{"formula": "HfSn2S4Se2", "case": "neutral Se on the S site (site 3 of 4) in a sheet, supercell size: 27 atoms", "xc": "DFT-HSE06", "calculated max. energy gap near E_F [eV]": 1.483, "calculated electronic gap between occupied and empty levels [eV]": 1.483}
{"formula": "PbZr2SnO8 (lead zirconium tin oxide)", "sg": "Cmm2, no. 35", "xc": "DFT-PBEsol", "cell volume per atom [Å³/atom]": 13.0}
{"formula": "ordered Si1.5Ge0.5C", "sg": "Imm2, no. 44", "case": "(1 0 0) facet, 8.1 Å slab", "xc": "DFT (LDA)", "ionization potential (IP) [eV]": 5.24}
{"formula": "alpha-quartz silicon dioxide", "case": "(0001) facet, 5.4 Å slab", "xc": "MACE-MPA-0 (machine-learned potential)", "surface energy per unit area [J/m^2]": 2.20, "measured": "SiO2 (quartz, P3121): mean surface energy = 0.78 J/m² (powder)"}